Calculated properties

At the r2SCAN+D3 level, Ti2Sb3S4 (space group P-1) shows a magnetic moment of 0.00 Bohr magnetons per atom.

According to HSE06, yttrium scandium nitride (Y2ScN3) (space group P-3m1) has a calculated direct gap Eg^dir of 1.64 eV and a calculated Eg^SOC of 0.98 eV.

At the r²SCAN level, rubidium scandium titanium nitride (RbSc2Ti3N6) (space group P-3m1) (face: (0 1 4)) shows a fraction of the Wulff shape covered by the predominant {hkl} family of 64 %, a crystal elongation from the Wulff construction of 1, an equilibrium morphology sphericity of 0.63, a formation energy of a 5 nm nanoparticle of -1.649 eV per atom and an A({014})/A_total from the Wulff construction of 36 %.

According to r²SCAN, the (010) surface plane of iron boride (Fe3B4) (space group Immm) (slab: large) has a hydrogen adsorption energy calculated with the r²SCAN functional of -0.01 eV.

According to r²SCAN, germanium monoarsenide (space group P-1) has a magnetic moment of 0.00 Bohr magnetons per atom.

According to DD-r2SCANH, tetragonal dimagnesium titanate has a calculated bandgap energy of 6.45 eV.

At the r2SCAN+rVV10 level, potassium sodium gallium telluride (KNa3Ga4Te8) (space group P2_1) shows a magnetic moment of 0.00 Bohr magnetons per atom.

At the r²SCAN level, Li13Nb16O32 (space group P-3m1) shows an average volume per atom of 10.1 Å³ per atom.

According to r²SCAN, Ta3Re (space group Immm) has a volumetric mass density of 17.79 g/cc, an E_hull (compound itself excluded from the hull) of 16 meV per atom, a cohesive energy of the solid of 8.15 eV per atom and a density of states at the Fermi level of 0.65 per eV per atom.

According to r²SCAN, Nb8Ba3H2O11 (space group I4/mmm) has an average volume per atom of 14.2 Å³ per atom.

At the r2SCAN+rVV10 level, AgNaKSeCl (space group Cmc2_1) shows an average volume per atom of 25.7 Å³ per atom.

According to r²SCAN, Ti2Si3Se (space group Cmcm) has an average volume per atom of 16.2 Å³ per atom.

At the r2SCAN+rVV10 level, the (010) surface of HfTe5 (space group Cmcm) shows a specific surface energy of 0.14 J/m².

According to r²SCAN, CoSi3P4 (space group I-42m) has an average volume per atom of 17.3 Å³ per atom.

According to HSE06 with spin-orbit coupling where it matters, averaged at 300 K, over all directions, InMg4AsTe4 (space group Cmc2_1) (carriers: holes) has an avg. mh* at the HSE06 level of 1.02 m0.

According to r2SCAN+rVV10, Na5In2Ga3O10 (space group P-1) has an average volume per atom of 11.0 Å³ per atom.